{"compound": "intermetallic Co5Zn", "space_group": "C2/m, #12", "method": "DFT-r2SCAN", "site moments (Zn) [μB]": -0.05}
{"compound": "intermetallic NiAuGa4", "space_group": "P4/mmm, #123", "method": "DFT-r2SCAN", "mean Bader charge (Ni) [e]": -0.68, "mean Bader charge (Au) [e]": -1.03, "mean Bader charge (Ga) [e]": 0.43}
{"compound": "BeSn2Br6", "space_group": "C2/c", "method": "r2SCAN+rVV10", "formation energy [eV/atom]": -0.9}
{"compound": "PrTlP2S7", "space_group": "P2_1/c, #14", "method": "r2SCAN+rVV10", "elastic constant (C11) [GPa]": 43.6, "elastic constant (C12) [GPa]": 18.2, "elastic constant (C13) [GPa]": 17.7, "elastic constant (C22) [GPa]": 43.7, "elastic constant (C23) [GPa]": 20.6, "elastic constant (C33) [GPa]": 68.5}
{"compound": "Sb3O2F5", "space_group": "P2/c, #13", "method": "r2SCAN+rVV10", "hole density of states mass [m_e]": 8.9, "effective density of valence states at 300 K [per cm³]": 6.7e+20, "distance to the next valence band [eV]": 0.00}
{"compound": "silver neptunium oxide (Ag2NpO4)", "space_group": "C2/m, #12", "method": "r2SCAN+U", "field gradient Vzz (Ag) [×10²¹ V/m²]": -11.9, "field gradient's asymmetry (Ag)": 0.29}
{"compound": "dellaite (Ca6Si3O13H2)", "method": "r2SCAN shifted to the HSE06 gap", "onset of direct absorption at 1 per μm [eV]": 6.69, "calculated onset above band gap [eV]": 0.35, "onset of direct absorption at 10 per μm [eV]": 7.53, "direct absorption at 589 nm [per μm]": 0.00, "efficiency of an ideal solar cell 0.5 μm thick by direct absorption [%]": 0.0}
{"compound": "AlAgBrCl3", "space_group": "P1, #1", "method": "r2SCAN+rVV10", "electron density of states mass [m_e]": 0.43, "effective density of conduction states at 300 K [per cm³]": 7e+18, "distance to the next conduction band [eV]": 1.92, "hole mass [m_e]": 3.2, "hole density of states mass [m_e]": 3.6, "effective density of valence states at 300 K [per cm³]": 1.7e+20}
{"compound": "Ra2TaMoO6", "space_group": "Fm-3m", "method": "r2SCAN+U", "field gradient Vzz (Ra) [×10²¹ V/m²]": -0.02, "field gradient's asymmetry (Ra)": 0.00, "field gradient Vzz (Ta) [×10²¹ V/m²]": -0.113, "field gradient's asymmetry (Ta)": 0.00, "quadrupole coupling size (Ta) [MHz]": 8.67, "highest NQR line (Ta) [MHz]": 1.86}
{"compound": "C14 Os2Ce", "measured": "band gap = 0 eV (C14 (MgZn2 type), a metal, no gap)", "method": "DFT-HSE06", "calculated band gap [eV]": 0.0}
{"compound": "sodium cerium zirconium sulfide (Na3CeZr2S6)", "space_group": "C2/m, #12", "method": "DFT-r2SCAN", "formation energy [eV/atom]": -1.8}
{"compound": "strontium calcium platinum oxide (Sr7CaPt2O12)", "space_group": "R32, #155", "method": "DFT-r2SCAN", "mean Bader basin volume (Sr) [Å³]": 16.4, "mean Bader basin volume (Ca) [Å³]": 11.9, "mean Bader basin volume (Pt) [Å³]": 12.2, "mean Bader basin volume (O) [Å³]": 14.1}